{"formula": "gamma-indium(II) selenide", "sg": "No. 160", "xc": "DFT (PBE)", "volume per atom [Å³/atom]": 33.6}
{"formula": "Tl3CuNb2Se12", "sg": "No. 14", "case": "after r2SCAN+rVV10 structural relaxation", "xc": "r²SCAN0", "calculated smallest direct gap [eV]": 2.50}
{"formula": "AgAsSe2", "sg": "No. 166", "xc": "DFT (PBE)", "ΔH_f [eV/atom]": -0.07, "experiment": "AgAsSe2 (phase not stated): formation enthalpy = -54.4 kJ/mol (298 K, EMF)"}
{"formula": "C14 GdRu2", "xc": "rev-vdW-DF2", "volume per atom [Å³/atom]": 17.7}